Simulation summary

At the r2SCAN ΔSCF on r2SCAN+rVV10 geometries level, a surface Mg atom (bonded to 5 O, and to F of the adsorbate; 0.1 Å above the adsorbate-free surface's top heavy atom; one of 4 alike) beside the adsorbed product of the step WF6 → WF5* + F* on bare (100) face of MgO (coverage 0.71 per nm²) (remark: its lab check passed, but had no case like this; its calibration, in a metal, may not carry over; the product may have lower forms) shows a core-level Mg 2p3/2 binding energy (from the vacuum level of the adsorbate-free surface, calibrated to one measured line) of 53.80 eV.